First-principles data

Formula & Symmetry & Case & Method & Remark & Surface energy [J/m2] \\
\hline
MgAl2Se4 & I-4 & (101) surface & r2SCAN+rVV10 & may be polar & 0.7 \\
(CO2)(SO2F2) & P4_2cm & (102) facet & r2SCAN+rVV10 & - & 0.1 \\
ScAg3Hg2(100) surface & C2/m & - & r2SCAN meta-GGA & - & 0.9 \\
ZrNiSi(112) surface & Pnma & nonmagnetic calculation & r2SCAN meta-GGA & - & 2.2 \\
Ta35WN18 & P1 & (2-10) surface & r2SCAN meta-GGA & - & 3.0 \\
Sc2Os(101) surface & I4/mcm & - & r2SCAN meta-GGA & - & 1.6 \\
Ca2Ta2C3(31-1) surface & C2/m & - & r2SCAN meta-GGA & - & 1.0 \\
BePtBr6(100) surface & P1 & - & r2SCAN meta-GGA & - & 0.0 \\
TaTeSe & P-3m1 & (0001) surface & DFT (PBEsol) & - & 0.0 \\
RbCuZrS3(130) surface & Cmcm & - & r2SCAN meta-GGA & - & 0.4 \\
NaLa(CN2)2(101) surface & I422 & - & r2SCAN meta-GGA & - & 0.5 \\
Sc3Hf4N8(010) surface & C2/m & - & r2SCAN meta-GGA & - & 1.4 \\